DFT results

- orthorhombic silver aluminum oxide: r²SCAN density 5.44 g/cc, formation energy with respect to competing phases 83 meV atom⁻¹, E_coh 5.14 eV per atom
- Al₆Th₂Tb (space group P6/mmm, no. 191): r²SCAN density 6.27 g/cc, formation energy with respect to competing phases 34 meV atom⁻¹, DOS at EF 0.37 per eV per atom
- Mo₆MgS₈ (space group P1̄, no. 2): r²SCAN density 4.87 g/cc, E_coh 4.83 eV per atom, DOS at EF 0.178 per eV per atom
- Nb3Ir (space group Pm-3n): r²SCAN density 11.46 g/cc, formation energy with respect to competing phases -115 meV atom⁻¹, E_coh 7.09 eV per atom, DOS at EF 0.54 per eV per atom; vs measured: density = 11.52 g/cm³
- CaCuAs (space group P4/nmm): r²SCAN density 5.10 g/cc, E_coh 3.80 eV per atom, DOS at EF 0.023 per eV per atom
- Mg2HfTa6O11 (space group P-3m1): r²SCAN density 10.23 g/cc, formation energy with respect to competing phases 96 meV atom⁻¹, E_coh 7.07 eV per atom
- LiSiON (space group Pca21): r²SCAN density 2.76 g/cc, formation energy with respect to competing phases -15 meV atom⁻¹, E_coh 5.51 eV per atom
- Sn8IF31 (space group P4mm): optB86b-vdW density 4.27 g/cc, formation energy with respect to competing phases 38 meV atom⁻¹
- potassium pentavanadate (space group P31m, no. 157): r²SCAN density 3.02 g/cc, formation energy with respect to competing phases -12 meV atom⁻¹, E_coh 5.53 eV per atom
- vanadium diphosphide (space group C2/m, no. 12): r²SCAN density 4.59 g/cc, formation energy with respect to competing phases -4 meV atom⁻¹, E_coh 4.47 eV per atom, DOS at EF 0.11 per eV per atom; vs measured: density = 4.557 g/cm³ (X-ray)
- PtLa₂CaGe₂ (space group Pnma, no. 62), spin-paired calculation: r²SCAN density 6.87 g/cc, E_coh 4.90 eV per atom
- Ni₂LaSi₂ (space group I4/mmm, no. 139): r²SCAN density 6.39 g/cc, formation energy with respect to competing phases 101 meV atom⁻¹, E_coh 5.19 eV per atom, DOS at EF 0.48 per eV per atom
- ZnPtTh (space group Pnma, no. 62): PBEsol density 13.47 g/cc, DOS at EF 0.54 per eV per atom
- Sn₂NiBa (space group Cmcm, no. 63): r²SCAN density 6.86 g/cc, formation energy with respect to competing phases 31 meV atom⁻¹, E_coh 3.82 eV per atom, DOS at EF 0.58 per eV per atom
- KRbI₂ (space group Fm3̄m, no. 225): r²SCAN density 3.77 g/cc, formation energy with respect to competing phases 47 meV atom⁻¹, E_coh 2.70 eV per atom
- VBiCa₂O₆ (space group Cmc2₁, no. 36): r²SCAN density 4.93 g/cc, formation energy with respect to competing phases -40 meV atom⁻¹, E_coh 5.52 eV per atom